formula & case & theory & remark & initial-state O 1s binding-energy shift (relative to its element's mean in the defect-free film) [eV] & initial-state O 1s binding-energy shift (relative to the same atom without the defect) [eV] \\
\hline
InGaZnO$_{4}$ (amorphous, low density, 5.24 g/cm³) & O atom (bonded to 1 In, 1 Ga and 2 Zn; 3.59 Å from the defect) at interstitial H (charge +1; as a hydroxyl; nearest metals Ga at 2.4 Å, Zn at 2.7 Å, Zn at 2.9 Å, Zn at 2.9 Å and Ga at 3.1 Å) & r2SCAN & not checked against measurements; a learned potential made the glass; without the cell's charged background, about 0.2 eV higher per unit of positive charge; with the core hole its sign may differ & 0.19 & 0.05 \\